sodium orthogermanate [P1̄], hydrogen substitutional on oxygen (site 2 of 4), site fraction 1/16 by LDA -> theoretical maximum gap around the Fermi energy 2.908 eV, theoretical energy gap between occupied and unoccupied states 0.000 eV
TaMo3Se7Te [P3m1], neutral Se-on-Mo antisite (site 2 of 3), 36-atom cell, from the pure elements by HSE06 (remark: doubtful: it includes the strain energy of another functional's geometry) -> E_form 5.10 eV